At the r2SCAN+rVV10 level, the (100) face of cubic niobium carbide shows a work function of 3.7 eV. Measurements on NbC (Fm-3m) find a work function of 3.8 eV.
According to DFT (r2SCAN), the (113) face of Al5AgSc (space group P4/mmm) has a work function of 4.3 eV.
According to DFT-PBEsol, the (001) face of CuHf2N (space group Cmcm) has a work function of 3.8 eV.
According to DFT (r2SCAN), the (10-12) face of AlFe3Nb2 (space group P6_3/mmc) has a work function of 3.9 eV.
According to DFT (r2SCAN), the (210) face of InBe2Hf2 (space group P4/mbm) has a work function of 4.5 eV.
According to r2SCAN+rVV10, the (02-21) face of L11 PtPd (space group R-3m) has a work function of 5.4 eV.
At the DFT (r2SCAN) level, the (010) surface of Mn8FeNi9Al18 (space group C2/m) shows a work function of 4.6 eV.
At the DFT (r2SCAN) level, the (116) face of ordered Ta0.875Nb0.125 (space group I4/mmm) shows a work function of 4.4 eV.
At the DFT (r2SCAN) level, the (111) face of PdY (space group Cmcm) shows a work function of 3.4 eV.
At the r2SCAN+rVV10 level, the (110) face of RuFeEr (space group Imma) shows a work function of 3.6 eV.
At the DFT-PBEsol level, the (210) face of tetragonal pentavanadium trisilicide shows a work function of 4.4 eV.
At the RPBE level, the (10-1) face of PdGeSb (space group P2_1/c) shows a work function of 4.5 eV.
According to DFT (r2SCAN), the (11-22) face of hexagonal niobium diboride has a work function of 4.3 eV. Experiment gives NbB2 (P6/mmm) a work function of 4.07 eV (298 K).
According to DFT (r2SCAN), the (10-13) face of AuBaSb (space group P6_3/mmc) has a work function of 2.8 eV.
According to DFT (r2SCAN), the (1-10) face of PtNi7Si8 (space group P-1) (ISPIN = 1) has a work function of 4.5 eV.
According to DFT (r2SCAN), the (101) surface of YIrGe (space group Pnma) has a work function of 3.0 eV.
According to DFT (r2SCAN), the (0001) surface of Hf2Ti3Ge3 (space group P63/mcm) has a work function of 3.4 eV.
According to DFT (r2SCAN), the (201) surface of Zr3Sn4Sb2 (space group C2) has a work function of 4.1 eV.
According to r2SCAN+rVV10, the (10-10) face of Bi2GaLa (space group P6/mmm) has a work function of 3.7 eV.
According to DFT (r2SCAN), the (10-10) surface of Ba12CaAu7 (space group R-3) has a work function of 2.2 eV.
At the DFT-PBEsol level, the (211) face of cubic antiperovskite AlLa3N shows a work function of 2.6 eV.
At the DFT (r2SCAN) level, the (210) surface of ZrPdSi (space group Pnma) shows a work function of 4.3 eV.
According to DFT (r2SCAN), the (11-20) face of Al3AuHf2 (space group R-3m) has a work function of 4.4 eV.
According to DFT (r2SCAN), the (01-18) face of Ru2Ba3O9 (space group R-3m) has a work function of 4.9 eV.